Formula  Space group  Case  Method  Remark  Surface formation energy [J m⁻²]
LaCoGeN(100) surface  P4/nmm, No. 129  d_slab = 7.6 Å  PBEsol  -  1.6
SrMg2Bi2  C2/m  (110) surface, 9.0 Å film  r²SCAN+D4  -  0.5
VGeSb  P4/nmm  (100) surface, 3.6 Å film  PBEsol  -  1.3
SrScP(100) surface  P4/nmm, No. 129  d_slab = 10.4 Å  HSE03  doubtful: it includes the strain energy of another functional's geometry  0.8
RuPt8(110) surface  I4/mmm, No. 139  d_slab = 11.7 Å  HISS  doubtful: it includes the strain energy of another functional's geometry  1.9
HfIrIn(10-10) surface  P-62m, No. 189  d_slab = 8.8 Å  vdW-DF3-opt1  doubtful: it includes the strain energy of another functional's geometry  2.0
Ca2PbSnO6  P21/c  (010) surface, 11.6 Å film  HSE06  -  1.2
Nb2VAu(110) surface  P4/mmm, No. 123  d_slab = 4.6 Å  HISS  doubtful: it includes the strain energy of another functional's geometry  2.0
Ti3Ru4Zn(11-20) surface  R-3m, No. 166  d_slab = 4.3 Å  HSE06  doubtful: it includes the strain energy of another functional's geometry  2.6
SrAu2AgAl2(10-10) surface  P-3m1, No. 164  d_slab = 11.5 Å  PET-OMat-S (machine-learned potential)  -  1.1
MgYNi2Si2(10-10) surface  P-3m1, No. 164  d_slab = 10.5 Å  vdW-DF-cx  doubtful: it includes the strain energy of another functional's geometry  2.4
Mn2Hg5  P4/mbm  (100) surface, 9.7 Å film  r2SCAN  -  0.5
Y3Au2Ga  P4/mmm  (110) surface, 5.0 Å film  HSE06  doubtful: it includes the strain energy of another functional's geometry  1.1
LaHfRh2(110) surface  P4/mmm, No. 123  d_slab = 6.9 Å  PBEsol  -  1.3
V10Mn(100) surface  C2/m, No. 12  d_slab = 13.7 Å  r²SCAN+rVV10  -  3.3
PbS(11-20) surface  P6_3/mmc, No. 194  d_slab = 8.1 Å  LDA  -  0.5
Ti3Mo3Al2  R32  (10-10) surface, 10.2 Å film  PBEsol  -  2.4
LiCaAs  Pnma  (001) surface, 7.8 Å film  PET-OMAD-S (machine-learned potential)  -  0.8
TiSe2(001) surface  Fd-3m, No. 227  d_slab = 5.0 Å  vdW-DF3-opt2  -  0.5
SrLa7(010) surface  Immm, No. 71  d_slab = 11.4 Å  r2SCAN  -  0.7
CaZnIn(10-10) surface  P-62m, No. 189  d_slab = 12.6 Å  HSE06  doubtful: it includes the strain energy of another functional's geometry  0.7
AgMnO2(100) surface  C2/m, No. 12  d_slab = 10.7 Å  r²SCAN+rVV10  not the ground state; doubtful: it includes the strain energy of another functional's geometry  0.6
Ti2Sn  I4/mmm  (001) surface, 13.5 Å film  r2SCAN  -  2.8
Au3In2Bi2(001) surface  C2/m, No. 12  d_slab = 11.5 Å  SG4  doubtful: it includes the strain energy of another functional's geometry  0.4